Computed values

## bixbyite In2O3 [Ia-3], Tc on In's site, on the In site with 6 O neighbours at a mean 2.19 Å, net spin 1 μB at charge +3 and 2 μB at charge +2
r²SCAN results
remark: such barriers missed their lab check, and real ones can be far lower
Marcus capture barrier (electron capture at charge +3): 0.10 eV

## 4H-silicon carbide, pair made of a carbon vacancy and substitutional oxygen on the carbon site, on the hexagonal site of C and the quasi-cubic site of C, net spin 1 μB at charge +3 and 0 μB at charge +2
r²SCAN results
remark: one charge is never the lowest (negative U); the pair isn't bound at some charges; one charge would lose its carrier to a band; such barriers missed their lab check, and real ones can be far lower
Marcus capture barrier (electron capture at charge +3): 2.22 eV
classical capture barrier from the configuration-coordinate curves (hole capture at charge +2): 0.16 eV
Marcus capture barrier (hole capture at charge +2): 0.16 eV

## cubic diamond (carbon), divacancy, net spin 1 μB at charge +1 and 2 μB at charge 0
DD-r²SCAN results
remark: the spin is unsure; a real capture probably passes through an excited state; such barriers missed their lab check, and real ones can be far lower
Marcus capture barrier (hole capture at charge 0): 1.45 eV

## β-gallium oxide, pair made of an oxygen vacancy and substitutional zirconium on the gallium site, on the Ga site with 6 O neighbours at a mean 2.00 Å and the O site with 3 Ga neighbours at a mean 1.87 Å, net spin 0 μB at charge +1 and 1 μB at charge 0
r²SCAN results
remark: the pair isn't bound at some charges; one charge would lose its carrier to a band; from an extrapolated curve; such barriers missed their lab check, and real ones can be far lower
Marcus capture barrier (electron capture at charge +1): 0.36 eV

## ZnO (zinc oxide), pair made of a zinc vacancy and substitutional copper on the zinc site, net spin 4 μB at charge +1 and 3 μB at charge 0
DD-r²SCAN results
remark: the spin is unsure; a lower electronic state was found; the carrier changes its orbital on the way; such barriers missed their lab check, and real ones can be far lower
Marcus capture barrier (electron capture at charge +1): 0.76 eV
Marcus capture barrier (hole capture at charge 0): 0.00 eV

## corundum (alumina), silver at an interstitial site, net spin 1 μB at charge +2 and 0 μB at charge +1
DD-r²SCAN results
remark: the same atoms are lower as another defect; such barriers missed their lab check, and real ones can be far lower
Marcus capture barrier (hole capture at charge +1): 0.38 eV

## GaAs (gallium arsenide), substitutional silver on the gallium site, net spin 2 μB at charge 0 and 1 μB at charge -1
HISS results
remark: such barriers missed their lab check, and real ones can be far lower
Marcus capture barrier (hole capture at charge -1): 0.13 eV

## InGaZnO<sub>4</sub> (IGZO) [P2/m, monoclinic], pair made of interstitial oxygen and interstitial oxygen, with its cations ordered, net spin 1 μB at charge +1 and 0 μB at charge 0
r²SCAN results
remark: one charge is never the lowest (negative U); the pair isn't bound at some charges; one vibration describes it poorly; one charge would lose its carrier to a band; from an extrapolated curve; such barriers missed their lab check, and real ones can be far lower
Marcus capture barrier (electron capture at charge +1): 0.21 eV
classical capture barrier from the configuration-coordinate curves (hole capture at charge 0): 0.25 eV
Marcus capture barrier (hole capture at charge 0): 0.25 eV